DFT results

Q: What does optB88-vdW//rev-vdW-DF2 give for the reaction between surface-bound NH3 and one bromine adatom that leaves NH2 and HBr adsorbed on the Si-terminated (10-11) face of hexagonal MoSi2 (remark: the same calculation in rev-vdW-DF2 missed its lab check; the surface itself rearranges)?
A: The ΔE‡ from the separately adsorbed reactants is 1.43 eV.

Task: estimate the r2SCAN+rVV10//rev-vdW-DF2 result for tetragonal Ti3Si (space group P42/n, #86) (remark: not checked against measurements).
Answer: ΔGf(200 °C), harmonic approximation -0.541 eV atom⁻¹, ΔGf(300 °C), harmonic approximation -0.539 eV atom⁻¹ and ΔGf(400 °C), harmonic approximation -0.537 eV atom⁻¹

Task: estimate the r2SCAN with spin–orbit coupling + Boltzmann transport result for tetragonal Co2ZrSi2 (space group I4/mmm, #139) (remark: the same calculation in r2SCAN missed its lab check).
Answer: a-axis electron mean free path at 295 K, ρλ/ρph 9.62 nm, c-axis electron mean free path at 295 K, ρλ/ρph 11.6 nm, λe along a (current-weighted, T = 295 K) 11.0 nm and electron mean free path along [001], weighted by contribution to the current, at 295 K 12.2 nm

Q: What does r2SCAN-D4//ωB97X-D3(BJ) give for the BCl⁺ + OH⁻ channel in the electron-impact ion-pair dissociation of gas-phase BCl(OH) (remark: not checked against measurements)?
A: The thermochemical threshold at 0 K is 12.85 eV.

Task: estimate the harmonic transition-state theory on rev-vdW-DF2 result for the reaction MoO2Cl2* → MoOCl2* + O* on Mo(321) precovered with 10.8 O per nm² (1.11 nm² cell) (remark: this method missed its lab check on clean surfaces' barriers; the layer rearranges into a higher form than its reference, and a lower one may exist; an adsorbed state may be short-lived; the barrier may be far too high, as the path may not begin at the reactant's lowest pose; the saddle has no imaginary mode on a rigid slab; an earlier saddle may be higher; may be too fast, as any rise to the separated fragments isn't counted).
Answer: log10 k_fwd (s⁻¹) at 200 °C 4.9, log10 k_fwd (s⁻¹) at 300 °C 6.3 and log10 k_fwd (s⁻¹) at 400 °C 7.3

Task: estimate the hybrid DFT (HSE06) result for substitutional As on the O site in zinc(II) oxide (charge 0, spin 1/2, about Cs symmetry, nucleus: O with 4 Zn at 1.97 to 1.98 Å, 3.21 Å from the atom with the most spin).
Answer: isotropic hyperfine parameter a for ¹⁷O -29.0 MHz, ¹⁷O axial hyperfine parameter b with A∥ = a + 2b -9.41 MHz, CQ(¹⁷O) -0.99 MHz, quadrupolar asymmetry parameter ηQ 0.06, ∫(ρ↑ − ρ↓) dV over the atom's Voronoi cell 0.061 electrons and PAW-sphere s spin population of the atom 0.004 electrons

Task: estimate the RPBE//rev-vdW-DF2 result for SiH2Cl2 adsorbed on the Ni/Si-terminated (111) surface of NiSi at an acetylacetonate precoverage of 1.9 nm⁻² (1.54 nm² cell, acac: acetylacetonate) (remark: the same calculation in rev-vdW-DF2 missed its lab check on clean surfaces).
Answer: surface binding energy of the adsorbate, Eb (negative if bound) 0.55 eV

Q: What does r2SCAN+rVV10 give for single Se adatom on a freestanding 1T-HfSe2 monolayer (remark: the carrier is lower when delocalised; one charge is never the lowest in HSE06 (negative U); such values missed their lab check)?
A: The (2+/1+) double donor level above the valence band is -0.46 eV, the (2+/1+) double donor level below the conduction band is 1.41 eV, the (+2/+1) transition level referenced to vacuum is -6.35 eV, the (1+/0) donor level above the valence band is -0.52 eV, the (1+/0) donor level below the conduction band is 1.47 eV and the (+1/0) transition level referenced to vacuum is -6.42 eV.

Q: What does LAK on r2SCAN geometries give for an O atom (bonded to 4 Ga; 3.08 Å from the defect) at an O vacancy holding one H (charge +1; as H on metal; the missing O was bonded to 3 Ga; nearest metals Ga at 1.7 Å, Ga at 2.0 Å, Ga at 2.0 Å, Ga at 2.9 Å and Ga at 3.1 Å) in amorphous Ga2O3 (remark: such values missed their lab check; a learned potential made the glass; the sign means little, as η is near 1)?
A: The ¹⁷O quadrupolar coupling constant C_Q is 2.33 MHz.

Task: estimate the DFT (r2SCAN) result for a free-standing 1.53 nm diameter [110] nanowire of IrAl (space group Pm-3m) (58 atoms per repeat, as Al29Ir29) (remark: not checked against measurements; magnetic here, unlike the bulk, perhaps spuriously).
Answer: E − E_bulk per atom at 0 K 0.601 eV atom⁻¹ and surface excess energy based on nominal area at 0 K 2.75 J m⁻²

Q: What does RPBE on rescaled r2SCAN geometries give for a freestanding (112) thin film (t = 0.45 nm) of tetragonal tantalum arsenide (space group I41md, #109) (4 atomic layers thick, inequivalent surfaces, Ta termination on top, current in the [1-10] direction at 300 K) (remark: not checked against measurements; gapped, so only thermal carriers conduct and the value is very unsure)?
A: The ballistic conductance divided by width (Gb/W) is 0.129 G₀/nm, the ballistic electrical conductance divided by cross-section area is 0.0219 ×10¹⁵ S/m², the ballistic conductance per area normalized to the bulk value is 0.504 and the conductivity relative to bulk at the same constant relaxation time is 0.209.

Task: estimate the HSE06 (relaxed in HSE06) result for N on O's site in amorphous Ga-Zn oxide (Ga:Zn = 1:1) (at an O site originally bonded to Ga at 1.84 Å, Ga at 1.89 Å, Zn at 1.91 Å) (remark: a learned potential made the glass; not checked against measurements, and a related check on crystals missed; the RPA puts such levels lower in energy; one site in one model).
Answer: (1+/1-) transition level below the conduction band 1.34 eV